Calculated properties

| Crystal | System | Theory | Remark | Result |
|---|---|---|---|---|
| a free-standing (100) film of 6 cation layers cut from monoclinic (P21/c) ZrO2 | at -3% biaxial strain, bare | r2SCAN+rVV10 | this method missed its lab check | change from the bulk in the spacing between cation layers 1 and 2 (counted from the surface, mean of both faces) -1.6 %; change from the bulk in the spacing between cation layers 2 and 3 (counted from the surface, mean of both faces) 0.4 %; change from the bulk in the spacing between cation layers 3 and 4 (counted from the surface, mean of both faces) -0.3 % |
| vacuum-separated HfO$_{2}$ (001) slab containing 3 cation planes and constructed from the non-centrosymmetric orthorhombic structure (space group Pca2_1) | polar axis c, with 1 × (F⁻ added on the positive face and O replaced by F on the negative face) per 26 Å² cell | r2SCAN+rVV10 | not checked against measurements | change from the bulk in the spacing between cation layers 1 and 2 (counted from the polarization's positive face) -5.3 %; change from the bulk in the spacing between cation layers 2 and 3 (counted from the polarization's positive face) -1.8 % |